Task: estimate the r²SCAN result for ordered CsSn0.5Ge0.5 (I-4c2, tetragonal).
Answer: bulk modulus 13 GPa

Task: estimate the Boltzmann equation in PET-MAD, on a structure that the potential relaxed and DFT didn't result for Y2TiO5 (Pnma, orthorhombic) (temperature: 300).
Answer: share of the lattice thermal conductivity that is tunnelling between modes at 300 K by the Boltzmann equation in a learned potential 7.90 %, share of the heat-carrying phonons' scattering that is by four-phonon collisions at 300 K by the Boltzmann equation in a learned potential 3.2 %, free path beyond which half of the heat is carried at 300 K by the Boltzmann equation in a learned potential 57.9 nm, lattice thermal conductivity along a at 300 K by the Boltzmann equation in a learned potential 5.03 W/(m K), lattice thermal conductivity along b at 300 K by the Boltzmann equation in a learned potential 10.91 W/(m K) and lattice thermal conductivity along c at 300 K by the Boltzmann equation in a learned potential 6.31 W/(m K)